Simulation summary

Within rev-vdW-DF2, Al(MeCp) adsorbed on Al-terminated D023-ZrAl3(110) (remark: this method missed its lab check on binding energies) is found to have a harmonic free energy of adsorption at 10 Pa (200 °C) of -0.58 eV, a harmonic free energy of adsorption at 10 Pa (300 °C) of -0.32 eV and a harmonic free energy of adsorption at 10 Pa (400 °C) of -0.06 eV.

CH3C(CH2)OH adsorbed on Al-terminated NiAl(100) was studied in rev-vdW-DF2 (remark: this method missed its lab check on binding energies), where its harmonic free energy of adsorption at 10 Pa (200 °C) equals -0.94 eV, its harmonic free energy of adsorption at 10 Pa (300 °C) equals -0.66 eV and its harmonic free energy of adsorption at 10 Pa (400 °C) equals -0.38 eV.

CH3CHO/Ir(100) was studied in optB88-vdW//rev-vdW-DF2 (remark: the same calculation in rev-vdW-DF2 missed its lab check on binding energies; some starts fell apart, so it may be short-lived), where its harmonic free energy of adsorption at 10 Pa (200 °C) equals 0.17 eV, its harmonic free energy of adsorption at 10 Pa (300 °C) equals 0.44 eV and its harmonic free energy of adsorption at 10 Pa (400 °C) equals 0.70 eV.

Al(CH2CHCH2)Cl2 adspecies on the Al termination of Ni2Al3(10-11) was studied in r2SCAN+rVV10//rev-vdW-DF2 (remark: the same calculation in rev-vdW-DF2 missed its lab check on binding energies), where its harmonic free energy of adsorption at 10 Pa (200 °C) equals -1.42 eV, its harmonic free energy of adsorption at 10 Pa (300 °C) equals -1.11 eV and its harmonic free energy of adsorption at 10 Pa (400 °C) equals -0.80 eV.

Within optB88-vdW//rev-vdW-DF2, the adsorbed Ta(CH3O)5 species on the N-terminated (10-11) facet of ε-phase TaN (remark: the same calculation in rev-vdW-DF2 missed its lab check on binding energies; some starts fell apart, so it may be short-lived) is found to have a harmonic free energy of adsorption at 10 Pa (200 °C) of -2.98 eV, a harmonic free energy of adsorption at 10 Pa (300 °C) of -2.61 eV and a harmonic free energy of adsorption at 10 Pa (400 °C) of -2.24 eV.